Calculated properties

crystal & symmetry & case & method & remark & result \\
\hline
rock-salt scandium arsenide & - & - & DFT-LDA & - & density of states within about 0.2 eV of the Fermi energy 0.139 states/eV per atom; Hill shear modulus 61.20 GPa; polycrystalline Young's modulus (Hill) 152.5 GPa; C11 233.5 GPa; C12 33.38 GPa; C44 43.55 GPa \\
GeSi$_{3}$C & #8 & (001) in-plane biaxial strain of +1% & GFN1-xTB (tight binding) & - & density of states within about 0.2 eV of the Fermi energy 0.051 states/eV per atom \\
Sr$_{2}$NbTiO$_{6}$ & #123 & (100) in-plane biaxial strain of +3% & DFT-LDA & - & density of states within about 0.2 eV of the Fermi energy 0.197 states/eV per atom; ΔE vs. the undeformed cell 26.81 meV/atom; mean biaxial stress (tension positive) 11.34 GPa \\
PdAu$_{6}$AgIn$_{2}$ & #156 & under 4 GPa pressure & r2SCAN+SOC & doubtful & density of states within about 0.2 eV of the Fermi energy 0.323 states/eV per atom \\
ZrWSi & P-62m & - & TPSS & - & density of states within about 0.2 eV of the Fermi energy 0.990 states/eV per atom \\
PtPdSi$_{2}$ & #31 & (001) in-plane biaxial strain of -2% & BLYP & - & density of states within about 0.2 eV of the Fermi energy 0.296 states/eV per atom \\
HfV2WN4 & P3m1 & at 4.5 GPa & DFT (PBEsol) & - & density of states within about 0.2 eV of the Fermi energy 0.425 states/eV per atom \\
Sr2HfNbO6 & P4/mmm & - & r2SCAN+D3(BJ)-ATM & - & density of states within about 0.2 eV of the Fermi energy 0.230 states/eV per atom \\
rutile vanadium dioxide & #136 & - & DFT (PBEsol) & - & density of states within about 0.2 eV of the Fermi energy 0.503 states/eV per atom; spin polarization near the Fermi level 82.97 %; maximum site-projected spin moment 1.015 Bohr magnetons \\
CoNiGeSi & P21 & - & DFT (PBE) & - & density of states within about 0.2 eV of the Fermi energy 0.443 states/eV per atom \\
Ru2CuNi & Pmmm & - & PW91 & - & density of states within about 0.2 eV of the Fermi energy 1.158 states/eV per atom; ⟨v$_{F}$⟩ 3.353 10⁵ m/s \\
Co$_{2}$PtNi & #12 & (001) in-plane biaxial strain of +2.4% & DFT (PBEsol) & - & density of states within about 0.2 eV of the Fermi energy 1.151 states/eV per atom; ⟨v$_{F}$⟩ 2.898 10⁵ m/s; spin polarization near the Fermi level -68.07 %; maximum site-projected spin moment 1.785 Bohr magnetons; mean biaxial stress (tension positive) 7.711 GPa \\
WCo3 & Pm-3m & - & DFT (PBEsol) & - & density of states within about 0.2 eV of the Fermi energy 0.768 states/eV per atom; ⟨v$_{F}$⟩ 2.308 10⁵ m/s; spin polarization near the Fermi level -8.20 %; maximum site-projected spin moment 0.228 Bohr magnetons \\
ordered Ge$_{0.5}$Si$_{2.5}$C & #25 & (001) in-plane biaxial strain of +1% & PBE+D3 & - & density of states within about 0.2 eV of the Fermi energy 0.060 states/eV per atom \\
ordered Ta$_{0.5}$Nb$_{0.5}$Co$_{2}$ & #216 & +2% uniaxial deformation along [001] & DFT (PBEsol) & - & density of states within about 0.2 eV of the Fermi energy 1.514 states/eV per atom; spin polarization near the Fermi level -9.36 %; maximum site-projected spin moment 0.220 Bohr magnetons; ΔE vs. the undeformed cell 4.162 meV/atom; uniaxial stress σ (positive in tension) 5.531 GPa \\
NbTa$_{2}$Ge$_{2}$Si$_{4}$ & #5 & - & DFT (PBEsol) & - & density of states within about 0.2 eV of the Fermi energy 0.366 states/eV per atom \\
WTa$_{3}$Si$_{2}$Ge$_{2}$ & #6 & - & AM05 & - & density of states within about 0.2 eV of the Fermi energy 0.444 states/eV per atom \\
HfW$_{2}$MoN$_{4}$ & #156 & +3% [1$\bar{1}$00]/[11$\bar{2}$0] shear strain & DFT (PBE) & - & density of states within about 0.2 eV of the Fermi energy 0.360 states/eV per atom; ΔE vs. the undeformed cell 5.223 meV/atom; shear stress 5.260 GPa \\
PdNi$_{3}$Ge$_{4}$ & #6 & - & DFT-LDA & - & density of states within about 0.2 eV of the Fermi energy 0.279 states/eV per atom \\
RuNiGe & P63/mmc & - & rev-vdW-DF2 & - & density of states within about 0.2 eV of the Fermi energy 0.821 states/eV per atom \\
NbAu$_{2}$ & #191 & under 3 GPa pressure & WC & - & density of states within about 0.2 eV of the Fermi energy 0.303 states/eV per atom \\
TaWMo6 & Pm & +1% biaxial strain in the (001) plane & DFT (PBEsol) & - & density of states within about 0.2 eV of the Fermi energy 0.549 states/eV per atom; ΔE vs. the undeformed cell 3.855 meV/atom; mean biaxial stress (tension positive) 4.292 GPa \\
MoSnS4 & Cmmm & at 2 GPa & DFT (r2SCAN) & - & density of states within about 0.2 eV of the Fermi energy 0.471 states/eV per atom \\
TaNbVN$_{3}$ & #156 & +1.5% uniaxial deformation along [0001] & DFT (PBE) & doubtful & density of states within about 0.2 eV of the Fermi energy 0.109 states/eV per atom \\